Calculated properties

Q: What does PET-OMAD-S (machine-learned potential) give for NaScTe<sub>2</sub> (P-3m1, #164)?
A: The compression modulus is 34 GPa.

Q: What does rVV10 give for Na2ThBr3Cl3 (P31m)?
A: The compression modulus is 14 GPa.